Simulation summary

Formula	Symmetry	System	Method	Remark	Result
Y2BiO2	I4/mmm	-	HSE06	-	average DOS within approximately ±0.4 eV of the Fermi level 0.105 states/eV per atom
SnGe4	Cm	neutral Ge vacancy (site 3 of 8), 30-atom cell	r2SCAN	doubtful: a label or description may not fit the structure that was computed	average DOS within approximately ±0.4 eV of the Fermi level 0.208 states/eV per atom
PdNi3GeSi3	Pm	-	r2SCAN	-	average DOS within approximately ±0.4 eV of the Fermi level 0.293 states/eV per atom
PtPd3Ga4	R3	neutral Pt vacancy, 32-atom cell	PBEsol	-	average DOS within approximately ±0.4 eV of the Fermi level 0.289 states/eV per atom
Mn2Pd5Sb	Pbam	-	PBEsol	-	average DOS within approximately ±0.4 eV of the Fermi level 0.447 states/eV per atom; largest atomic spin magnetic moment 4.063 Bohr magnetons
C11b Cr2Al	I4/mmm	Be substituting for Cr, 1 in 18	PBEsol	-	average DOS within approximately ±0.4 eV of the Fermi level 0.745 states/eV per atom
Ti2Nb3CN4	P-6m2	neutral Ti vacancy, 40-atom supercell	SG4	-	average DOS within approximately ±0.4 eV of the Fermi level 0.363 states/eV per atom
TiIrPdCu	F-43m	Ru substituting for Ir, sublattice concentration 1/8	r2SCAN	-	average DOS within approximately ±0.4 eV of the Fermi level 0.321 states/eV per atom
V3PdCu	I4mm	neutral Cu vacancy, 25-atom supercell	BEEF-vdW	-	average DOS within approximately ±0.4 eV of the Fermi level 0.974 states/eV per atom
Ta5Se4	I4/m	-	SCAN+rVV10	-	average DOS within approximately ±0.4 eV of the Fermi level 0.479 states/eV per atom
Mg3TiTa3N8	R-3m	neutral Mg self-interstitial, 30-atom supercell	HSE06	-	average DOS within approximately ±0.4 eV of the Fermi level 0.191 states/eV per atom
TiMoSe4	Cm	neutral Se-on-Mo antisite defect, 36-atom supercell	rVV10	-	average DOS within approximately ±0.4 eV of the Fermi level 0.525 states/eV per atom